Calculated properties

PBEsol gives Ge replacing As (Ge_As) (9-fold site) in YRu₆As₄ (P6̄m2) (1 in 12) an electronic DOS in a window of about ±0.4 eV centered on the Fermi energy of 0.605 states/eV per atom.
PBEsol predicts that Bi replacing Sb (Bi_Sb) in InAlPSb (P3m1) (5.56% Bi) has an electronic DOS in a window of about ±0.4 eV centered on the Fermi energy of 0.140 states/eV per atom.
optB88-vdW predicts that Pd₈As₂P (C2/m) has an electronic DOS in a window of about ±0.4 eV centered on the Fermi energy of 0.361 states/eV per atom.
HSE12s gives Ni replacing Mn (Ni_Mn) in Y₂MnPt₃Si₄ (P4̄m2) (1 in 4) an electronic DOS in a window of about ±0.4 eV centered on the Fermi energy of 0.302 states/eV per atom, a degree of spin polarisation around EF of -2.95 %, a total magnetization of the cell of 13.38 μ_B and a max. atomic spin moment ms of 4.261 μ_B.
HSE12s gives a neutral Nb vacancy (V_Nb) (site 1 of 5) in TaNb₇AsP₇ (P2) (32-atom cell) an electronic DOS in a window of about ±0.4 eV centered on the Fermi energy of 0.315 states/eV per atom.
MVS predicts that tetragonal SrCuO₂ has an electronic DOS in a window of about ±0.4 eV centered on the Fermi energy of 0.216 states/eV per atom.
vdW-DF3-opt2 gives NiAu2In (P4/mmm) an electronic DOS in a window of about ±0.4 eV centered on the Fermi energy of 0.472 states/eV per atom.
HSE06 gives Rh replacing Ru (Rh_Ru) in modified-fluorite RuO₂ (1 in 8) an electronic DOS in a window of about ±0.4 eV centered on the Fermi energy of 0.236 states/eV per atom.
HSE06 gives Pb replacing Bi (Pb_Bi) in PtBiSe (P2₁3) (1 in 8) an electronic DOS in a window of about ±0.4 eV centered on the Fermi energy of 0.359 states/eV per atom.
PBEsol gives La replacing Hf (La_Hf) in Co₂HfSi₂ (I4/mmm) (1 in 5) an electronic DOS in a window of about ±0.4 eV centered on the Fermi energy of 0.593 states/eV per atom.
mBEEF gives Cd replacing Ga (Cd_Ga) in Sc₃NiGa₂Al₃ (P31m) (1 in 6) an electronic DOS in a window of about ±0.4 eV centered on the Fermi energy of 0.343 states/eV per atom.
optB88-vdW predicts that As replacing N (As_N) (site 1 of 4) in Hf₄ZrCN₄ (I4mm) (1 in 20) has an electronic DOS in a window of about ±0.4 eV centered on the Fermi energy of 0.272 states/eV per atom.
PBEsol predicts that LaTaGe (P4/nmm) has an electronic DOS in a window of about ±0.4 eV centered on the Fermi energy of 0.730 states/eV per atom.
LDA gives Ti replacing In (Ti_In) (3-fold site) in In₃Se₄ (R3̄m) (1 in 12) an electronic DOS in a window of about ±0.4 eV centered on the Fermi energy of 0.280 states/eV per atom.
optB86b-vdW gives a neutral Ni vacancy (V_Ni) in Ni₆BSn₂ (Fm3̄m) (36-atom cell) an electronic DOS in a window of about ±0.4 eV centered on the Fermi energy of 0.577 states/eV per atom.
r2SCAN predicts that HfZrS (Imm2) (remark: doubtful: the average over energy may be far from the value at the Fermi level itself, and can even change the other way) has an electronic DOS in a window of about ±0.4 eV centered on the Fermi energy of 0.453 states/eV per atom.